First-principles data

NbNiSe3 (space group P21/m)
functional: r2SCAN+rVV10
spectral reflectance R(λ) at 450 nm: 37 %
spectral reflectance R(λ) at 550 nm: 38 %
spectral reflectance R(λ) at 633 nm: 42 %
spectral reflectance R(λ) at 650 nm: 42 %

vacancy-ordered double perovskite cesium zirconium iodide
functional: r2SCAN+rVV10
splitting of the top two valence bands: 0.00 eV

tetragonal RhCs2Cl2F4 (space group I4/mmm, No. 139)
functional: HSE06
largest unsigned sphere-projected magnetic moment among rhodium sites: 0.64 Bohr magnetons

orthorhombic MoMgCa2N4 (space group Pmn21, No. 31)
functional: r2SCAN + SOC
spin-splitting energy ΔE (VB): 0.00 meV
SOC-induced conduction-band spin splitting: 0.00 meV

tetragonal AgRh4Sc5 (space group P4/mmm, No. 123)
functional: r²SCAN
average volume per atom: 17 Å^3/atom

ZrVCr (space group Imma)
functional: r²SCAN
worst-axis ρ_0λ: 14.1 ×10⁻¹⁶ Ω m²

monoclinic FeNbTi3 (space group C2/m, No. 12)
functional: r²SCAN
magnetic moment: 0.0 μB per atom

cubic TaAg3Te4 (space group P-43m, No. 215)
functional: r2SCAN+rVV10
modulus of rigidity: 10.5 GPa
Young's modulus E: 27.3 GPa
Poisson ratio: 0.30
mass density: 6.57 g/cm3
bulk modulus of elasticity: 22.4 GPa
universal anisotropy: 0.39